First-principles data

crystal	symmetry	case	theory	remark	result
Zn₃GaO₄	No. 121	neutral H in an interstitial position (Hᵢ), 32-atom host supercell, chemical potentials taken from the elemental phases	PET-MAD-S 1.6 (machine-learned potential)	-	energy of formation 0.3 eV
ScHfP₂	No. 141	-	PET-OMat-S (machine-learned potential)	without LO-TO splitting	highest optical phonon frequency at Γ 343 cm^-1
Mg₄Au₅Cu	No. 123	-	DFT (r2SCAN)	-	density of states N(E) averaged over approximately EF ± 0.4 eV 0.259 states/eV per atom
Li₃CuCl₄	No. 160	neutral vacancy on the Cu sublattice (V_Cu), cell size N_atoms = 32	DFT (PBEsol)	doubtful: the moment doesn't fit the electron count, so bands are partly filled on this k-mesh	net spin magnetisation per cell 0.778 μB; largest atomic spin magnetic moment 0.187 μB
Ta5WCN5	Pm	neutral N vacancy (site 1 of 5), 24-atom cell, from the pure elements	hybrid DFT (HSE06)	doubtful: it includes the strain energy of another functional's geometry	energy of formation 3.2 eV
Au₃Sn₂	No. 43	(0 1 0) slab, film 10.4 angstroms in thickness	DFT (r2SCAN)	-	surface energy per unit area 0.4 J/m²
BaMgPH	No. 156	-	hybrid DFT (HSE06)	-	calculated Eg 2.6 eV
Y₂ScAu	No. 44	-	PET-OMAD-S (machine-learned potential)	-	V/N 25 Å^3/atom